First-principles data

| Compound | Space group | System | Functional | Remark | Result |
|---|---|---|---|---|---|
| Cl-terminated Si(100)-(2×1) (one Cl per dimer atom) | - | etch step (*Si)2(*SiCl)SiCl + HF(g) → (*Si)2SiClF + *SiHCl (HF breaking the Si-Si dimer bond), 1.18 nm² surface cell | r2SCAN+rVV10 | - | Si-F distance at the transition state (a bond that the reaction forms) 1.89 Å; Si-H distance at the transition state (a bond that the reaction forms) 1.92 Å; F-H distance at the transition state (a bond that the reaction breaks) 1.06 Å; Si-Si distance at the transition state (a bond that the reaction breaks) 2.90 Å; lower bound on the transition state's imaginary frequency 688 cm-1 |
| m-O$_2$Zr | - | Cr$_\text{Zr}$ center, energetically preferred configuration in each charge state | DD-r2SCAN | the supercell may bias an open shell's anisotropy; not checked against measurements | lowest principal value of the elastic dipole (positive if it expands the crystal) (charge 0) -15.3 eV; middle principal value of the elastic dipole (positive if it expands the crystal) (charge 0) -6.0 eV; highest principal value of the elastic dipole (positive if it expands the crystal) (charge 0) 0.5 eV |
| wurtzite ZnO | P63mc | C on Zn's site, charge +2, C relaxed off the site, no free-carrier scattering, averaged over directions | PBEsol (partly with r2SCAN force constants) + T-matrix and Boltzmann transport | the same calculation in r2SCAN missed its lab check on dopants that give free carriers; the defect's scattering is probably a little low; rough, as an atom is too loosely held to be harmonic | threshold defect concentration (lowering the lattice thermal conductivity at 300 K by 10%) 1.8e+18 cm⁻³; threshold defect concentration (lowering the lattice thermal conductivity at 300 K by 50%) 3.5e+19 cm⁻³ |
| CH$_3$C(C)CHC(CH$_3$)CH$_2$O on the (0001) surface of ruthenium | - | - | r2SCAN+rVV10//rev-vdW-DF2 | the same calculation in rev-vdW-DF2 missed its lab check | formation energy (against CH4(g), H2O(g) and H2(g)) 5.28 eV |
| Ti-site-substituted CaTiO$_3$ in the perovskite structure (3 Hf per 8 f.u.) | - | P1, one SQS, σ$_{ij}$ = 0, pseudocubic frame with a ≤ b ≤ c | PBEsol | not checked against measurements; includes local shifts around the defects | mean polar displacement of Ti along a 0.062 Å; mean polar displacement of Ti along b 0.039 Å; mean polar displacement of Ti along c 0.020 Å |
| 2H-MoSe2 (P63/mmc) with P on 1.56% of the Se sites (5.0×10²⁰ cm⁻³) | - | bulk layered crystal, periodic array of neutral dopants, at the undoped r2SCAN+rVV10 lattice, no spin-orbit coupling | r2SCAN on r2SCAN+rVV10 geometries | the same calculation in HSE06 missed its lab check | optical effective mass along c (undoped host with as many holes in rigid bands) 1.41 m_e; optical effective mass perpendicular to c (undoped host with as many holes in rigid bands) 0.870 m_e |
| hydrogenated amorphous silicon carbon nitride (SiCN:H) with 39 at.% H (model composition Si$_{36}$N$_{22}$C$_{28}$H$_{54}$) | - | reaction Si-C + H2 → Si-H + H-C of one molecule with one Si-C bond, single site chosen for a low-energy transition state: bond length 1.92 Å, Si under attack with 2 N and 2 C neighbors, departing C with 1 H and 3 Si neighbors and angles to the bond of 93°, 102° and 146° | r2SCAN+rVV10 | this method missed its lab check on reaction energies; the glass is a bond-switching model | reaction energy (from the free gas and the empty glass, negative if favourable) -0.33 eV |
| gaseous FeCl(CO)2⁺ | - | quintet, cation of: dicarbonylchloroiron | ωB97X-D3(BJ) | - | zero-point energy 0.435 eV; lowest harmonic wavenumber 42 cm-1; highest harmonic wavenumber 2354 cm-1 |